Simulation summary

amorphous Al2O3 on amorphous InGa3Zn2O8, Al atom (bonded to 4 O at 1.74 to 1.83 Å; 2.7 Å from the defect's centre; 2.7 Å into the amorphous Al2O3 from the interface) at an O vacancy with added 2 H (charge +4; 0.4 Å into the amorphous Al2O3 from the interface) in a stack by r2SCAN ΔSCF on HSE06 geometries (remark: atoms' shifts narrowly missed their lab check; one small model of the interface; includes a wider rearrangement of the stack; an unsure alignment; the passivant doesn't stay bonded at the defect; the frozen core made Al's shifts 12% off in test molecules) -> core-level Al 2p binding-energy shift (relative to the mean line inside the amorphous Al2O3 without the defect) 1.39 eV